Within DFT (r2SCAN), a trigonal ZnB6N6(0001) slab [P31m, no. 157] is found to have a surface energy of 0.01 J/m².

hexagonal titanium gold carbide (Ti4Au4C3) [P-6m2, no. 187] was studied in DFT (r2SCAN), where its bulk modulus equals 179 GPa.

Within r2SCAN+rVV10, orthorhombic zinc beryllium telluride (ZnBe3Te4) [Pmn2_1, no. 31] is found to have an energy of formation of -0.47 eV per atom.

Within RPBE, a (100)-oriented surface of cubic nickel zinc boride (Ni3ZnB) [Pm-3m, no. 221] (slab: large) is found to have an adsorption energy of H by RPBE of -0.30 eV, an adsorption energy of Cl by RPBE of -1.35 eV and an adsorption energy of H less that of Cl by RPBE of 1.04 eV.

Within r2SCAN+rVV10, Cu5Sn4Bi2 [P-3m1] is found to have a volume of 20.3 Å³ per atom.

A (10-2)-oriented surface of monoclinic titanium vanadium molybdenum nitride (TiVMoN3) [P2_1/m, no. 11] was studied in DFT (r2SCAN), where its surface energy equals 2.34 J/m².

Within DFT (r2SCAN), a (102)-oriented surface of tetragonal barium lanthanum manganese oxide (BaLa2MnO5) [I4/mcm, no. 140] (remark: on (102), next to La and O) is found to have an energy of H2's fragments side by side in r2SCAN of 0.50 eV.

Fr2SrF4 [Pbam] was studied in r2SCAN+rVV10, where its volume equals 24.3 Å³ per atom.